surface decomposition of SiHI* to SiI* + H* on the Si termination of Mo₅Si₃(110) | RPBE//rev-vdW-DF2 (remark: not checked against measurements) | surface reaction energy ΔE, each adsorbate in its own cell: -0.29 eV
the reaction HCl* → Cl* + H* on Si-terminated tetragonal MoSi2(112) precovered with 9.7 N per nm², 1.24 nm² cell | harmonic transition-state theory on RPBE//rev-vdW-DF2 (remark: the surface itself rearranges; an adsorbed state may be short-lived; only a state on top of the layer, and a chemisorbed one may have been missed; the layer has a lower arrangement that the search missed; the barrier may be too high, as the path starts above the reactants' lowest state; may include a further rebuilding of the surface) | log10 of the rate constant of the forward reaction in s⁻¹ at 200 °C: 6.2 | log10 of the rate constant of the forward reaction in s⁻¹ at 300 °C: 7.4 | log10 of the rate constant of the forward reaction in s⁻¹ at 400 °C: 8.2
InGaZnO₄ (amorphous, low density, 5.24 g/cm³), Ga atom (bonded to 4 O at 1.82 to 1.85 Å), pristine structure from quench run 7 | LAK on r²SCAN geometries (remark: such values missed their lab check; a learned potential made the glass; the sign means little, as η is near 1) | C_Q(⁷¹Ga): -9.1 MHz
the gas-phase reaction Nb(N(CH3)2)5 → Nb(N(CH3)2)4 + N(CH3)2 | ωB97M(2)//PBE0-D3(BJ) (remark: not checked against measurements) | reaction enthalpy at 298 K: 232.7 kJ/mol
InP(110) (clean surface), C atom (bonded to 3 H and O) of intact adsorbed MeOH, coverage = 0.68/nm2 | HSE06 ΔSCF on r²SCAN+rVV10 geometries (remark: not checked against measurements) | C 1s binding energy shift relative to C bonded to 3 H and O in gas-phase methanol: -0.82 eV
reaction Ni(Me-amd)* + H* → Ni* + HMe-amd* on Ni/Si-terminated NiSi(111), HMe-amd: N,N'-dimethylacetamidine, Me-amd: N,N'-dimethylacetamidinate | rev-vdW-DF2 (remark: this method puts whole depositions too far uphill) | surface reaction energy ΔE, each adsorbate in its own cell: 0.25 eV
neutral Ge atom interacting with a neutral Cs atom in vacuum, minimum-energy electronic state among those found | scalar-relativistic r²SCAN | energy of the highest occupied orbital at an internuclear distance of 2.2 Å: -2.76 eV | energy of the highest occupied orbital at an internuclear distance of 2.4 Å: -2.64 eV | energy of the highest occupied orbital at an internuclear distance of 2.6 Å: -2.93 eV | energy of the highest occupied orbital at an internuclear distance of 2.8 Å: -3.09 eV
bare Si(100), with buckled dimers (p(2×2)), O atom (in CO; bonded to C) of reacted W(CO)6 (split into C5O5W (on Si) and CO (on Si)), coverage 0.85 per nm² | r²SCAN ΔSCF on r²SCAN+rVV10 geometries (remark: its lab check passed, but had no case like this; other products may be lower; less sure, as electrons probably drifted into a level that the hole pulls down) | O 1s binding energy (referenced to the vacuum level of the adsorbate-free surface, calibrated to one measured line): 538.50 eV
gas-phase dissociative electron attachment e⁻ + ZrMeCl → ZrCl + CH3⁻ | B2GP-PLYP-D3(BJ)//ωB97X-D3(BJ) (remark: not checked against measurements; a ground state's spin is unsure) | thermodynamic energy threshold E_thr at 0 K: 3.18 eV
electron-impact ion-pair formation from gas-phase SiFBrI giving SiBrI⁺ and F⁻ | CCSD(T)//ωB97X-D3(BJ) (remark: not checked against measurements) | thermodynamic energy threshold E_thr at 0 K: 10.26 eV
gas-phase reaction Ag(hfac)(PH3) → Ag(hfac) + PH3, hfac: hexafluoroacetylacetonato | a collision-limit estimate on CCSD(T)//PBE0-D3(BJ) (remark: not checked against measurements) | log10 of the upper limit to the high-pressure-limit rate constant (s⁻¹) at 200 °C: 3.2 | log10 of the upper limit to the high-pressure-limit rate constant (s⁻¹) at 300 °C: 5.6 | log10 of the upper limit to the high-pressure-limit rate constant (s⁻¹) at 400 °C: 7.2
β-Si3N4(0001) with 6.0 NH2 and 6.0 NH per nm², etch step (*N)2(*NH)Sn(NH2) + HF(g) + H2O(g) → (*N)2(*NH)SnF + H2O(g) + NH3(g) (HF replacing NH2, with H2O as the proton's relay; Sn in place of the reacting Si atom), 1.50 nm² cell | r²SCAN+rVV10 | change in perpendicular dipole moment per cell from the starting surface to the end of the step (positive towards the vacuum, any evolved gas removed): -0.25 e Å
gaseous Nb(NtBu)F2, name: (tert-butylimido)difluoroniobium | binary-encounter-Bethe (BEB) theory on Hartree-Fock orbitals with an ωB97M-V threshold (remark: not checked against measurements; Hartree-Fock's electronic state may differ from DFT's) | total electron ionization cross section at 70 eV: 17.4 Å² | total electron ionization cross section at 100 eV: 17.5 Å² | total electron ionization cross section at 200 eV: 14.6 Å² | total electron ionization cross section at 500 eV: 8.91 Å² | total electron ionization cross section at 1000 eV: 5.49 Å²
the gas-phase reaction SeH(iPr) → SeH + iPr | a collision-limit estimate on r²SCAN-D4//PBE0-D3(BJ) (remark: not checked against measurements) | log10 of the upper limit to the high-pressure-limit rate constant (s⁻¹) at 200 °C: -7.7 | log10 of the upper limit to the high-pressure-limit rate constant (s⁻¹) at 300 °C: -3.3 | log10 of the upper limit to the high-pressure-limit rate constant (s⁻¹) at 400 °C: -0.1
the Σ59 (553)[1-10] symmetric tilt grain boundary in fcc Ir | r2SCAN | shortest Ir-Ir contact: 2.52 Å
reaction Ru(CH3C(O)CC(CH3)O)(acac)(CO)2* → Ru(acac)(CO)2* + CH3C(O)CC(CH3)O* on Ru/Si-terminated CsCl-type RuSi(110), acac: acetylacetonate | r²SCAN+rVV10//rev-vdW-DF2 (remark: this method puts whole depositions too far uphill) | surface reaction energy ΔE, each adsorbate in its own cell: -0.92 eV